Compound & Symmetry & Method & K_0 [GPa] \\
\hline
Cs3RbTlBr5 & P1 & HSE12s & 11 \\
Cd₂Sn₂AsP₃ & No. 5 & PET-MAD-S 1.6 (machine-learned potential) & 59 \\
TiNbWAl & No. 99 & HISS+SOC & 184 \\
CdHfN₂ & No. 166 & SevenNet-l3i5 (machine-learned potential) & 179 \\
Na₂Au₂Ba₂TeSe₃ & No. 1 & PET-OMat-S (machine-learned potential) & 26 \\
Mg3Zn2Se5 & I-4m2 & PBEsol & 54 \\
SrAl₂O₄ & No. 11 & rigid-ion Morse (force field) & 153 \\
CuAgCdGeS₃Se & No. 1 & PET-OMat-S (machine-learned potential) & 58 \\